Simulation summary

The 119Sn nuclear gamma resonance (NGR) spectrum of Sn2Cr3Fe3Li4O16 (#1) was studied in r2SCAN, where its mean isomer shift against CaSnO3 or SnO2 equals 0.23 mm/s.

The 119Sn nuclear gamma resonance (NGR) spectrum of Sn7Rh2La3 (#65) was studied in r2SCAN, where its mean isomer shift against CaSnO3 or SnO2 equals 2.04 mm/s.

The 119Sn Mössbauer spectrum of Sn5SbSe4 (I4/m) was studied in r2SCAN+rVV10, where its mean isomer shift against CaSnO3 or SnO2 equals 3.38 mm/s.

Within r2SCAN, the 119Sn nuclear gamma resonance (NGR) spectrum of Sn3In2S7 (#11) is found to have a mean isomer shift against CaSnO3 or SnO2 of 2.90 mm/s.

The 119Sn nuclear gamma resonance (NGR) spectrum of Sn3PdY4 (#25) was studied in r2SCAN, where its mean isomer shift against CaSnO3 or SnO2 equals 1.85 mm/s.

The 119Sn Mössbauer spectrum of USn4Se7 (Cm) was studied in r2SCAN+rVV10, where its mean isomer shift against CaSnO3 or SnO2 equals 3.14 mm/s.

The 119Sn nuclear gamma resonance (NGR) spectrum of Sn2Sr2AsP (#99) was studied in r2SCAN+rVV10, where its mean isomer shift against CaSnO3 or SnO2 equals 2.35 mm/s.

Within r2SCAN, the 119Sn nuclear gamma resonance (NGR) spectrum of Sn4Pd2Ir2La3 (#71) is found to have a mean isomer shift against CaSnO3 or SnO2 of 1.69 mm/s.

Within r2SCAN, the 119Sn nuclear gamma resonance (NGR) spectrum of Sn12Au6Ge (#148) is found to have a mean isomer shift against CaSnO3 or SnO2 of 2.52 mm/s.

The 119Sn nuclear gamma resonance (NGR) spectrum of Sn3IrGe (#12) was studied in r2SCAN, where its mean isomer shift against CaSnO3 or SnO2 equals 2.29 mm/s.

Within r2SCAN, the 119Sn Mössbauer spectrum of CoPd12Sn3 (P4/mmm) is found to have a mean isomer shift against CaSnO3 or SnO2 of 1.68 mm/s.

The 119Sn nuclear gamma resonance (NGR) spectrum of Sn6Nb6La (#71) was studied in r2SCAN, where its mean isomer shift against CaSnO3 or SnO2 equals 1.81 mm/s.

Within r2SCAN+rVV10, the 119Sn nuclear gamma resonance (NGR) spectrum of Sn6Te5S (#12) is found to have a mean isomer shift against CaSnO3 or SnO2 of 3.54 mm/s.

The 119Sn Mössbauer spectrum of Pd2Sn8Sb (P1) was studied in r2SCAN, where its mean isomer shift against CaSnO3 or SnO2 equals 2.45 mm/s.

Within r2SCAN, the 119Sn nuclear gamma resonance (NGR) spectrum of Sn6Ni4Y (#121) is found to have a mean isomer shift against CaSnO3 or SnO2 of 1.98 mm/s.

Within r2SCAN, the 119Sn nuclear gamma resonance (NGR) spectrum of Sn6NiLu2 (#65) is found to have a mean isomer shift against CaSnO3 or SnO2 of 2.06 mm/s.

The 119Sn nuclear gamma resonance (NGR) spectrum of Sn4Au2Pd2Sr3 (#71) was studied in r2SCAN, where its mean isomer shift against CaSnO3 or SnO2 equals 1.83 mm/s.

The 119Sn nuclear gamma resonance (NGR) spectrum of Sn4In2NiY2 (#65) was studied in r2SCAN, where its mean isomer shift against CaSnO3 or SnO2 equals 2.07 mm/s.

The 119Sn nuclear gamma resonance (NGR) spectrum of Sn3AlPd4Sr2 (#115) was studied in r2SCAN, where its mean isomer shift against CaSnO3 or SnO2 equals 1.80 mm/s.

The 119Sn Mössbauer spectrum of Ba2Pd3ZnSn4 (P-4m2) was studied in r2SCAN, where its mean isomer shift against CaSnO3 or SnO2 equals 1.96 mm/s.

Within r2SCAN, the 119Sn nuclear gamma resonance (NGR) spectrum of Sn2Mn3AgS8 (#160) is found to have a mean isomer shift against CaSnO3 or SnO2 of 1.60 mm/s.

The 119Sn nuclear gamma resonance (NGR) spectrum of Sn4Rh3NiCa2 (#115) was studied in r2SCAN, where its mean isomer shift against CaSnO3 or SnO2 equals 1.69 mm/s.

The 119Sn nuclear gamma resonance (NGR) spectrum of Sn2AgNaI6 (#146) was studied in r2SCAN+rVV10, where its mean isomer shift against CaSnO3 or SnO2 equals 3.99 mm/s.

The 119Sn nuclear gamma resonance (NGR) spectrum of NbSn6OF15 (#9) was studied in r2SCAN, where its mean isomer shift against CaSnO3 or SnO2 equals 3.61 mm/s.

Within r2SCAN, the 119Sn Mössbauer spectrum of HfCuSn2 (P4/nmm) is found to have a mean isomer shift against CaSnO3 or SnO2 of 1.84 mm/s.

Within r2SCAN, the 119Sn Mössbauer spectrum of SrCa2Sn4 (C2/c) is found to have a mean isomer shift against CaSnO3 or SnO2 of 2.14 mm/s.

Within r2SCAN, the 119Sn Mössbauer spectrum of Sc2NiSn6 (Cmmm) is found to have a mean isomer shift against CaSnO3 or SnO2 of 2.05 mm/s.

The 119Sn nuclear gamma resonance (NGR) spectrum of Sn4NiBa3 (#59) was studied in r2SCAN, where its mean isomer shift against CaSnO3 or SnO2 equals 2.14 mm/s.

The 119Sn nuclear gamma resonance (NGR) spectrum of Sn2MnLi4Se7 (#9) was studied in r2SCAN+rVV10, where its mean isomer shift against CaSnO3 or SnO2 equals 1.55 mm/s.

Within r2SCAN, the 119Sn nuclear gamma resonance (NGR) spectrum of TaSn6OF15 (#9) is found to have a mean isomer shift against CaSnO3 or SnO2 of 3.60 mm/s.

The 119Sn nuclear gamma resonance (NGR) spectrum of Sn3Ir4Ge (#6) was studied in r2SCAN, where its mean isomer shift against CaSnO3 or SnO2 equals 1.56 mm/s.

The 119Sn nuclear gamma resonance (NGR) spectrum of Sn4In (#65) was studied in r2SCAN, where its mean isomer shift against CaSnO3 or SnO2 equals 2.55 mm/s.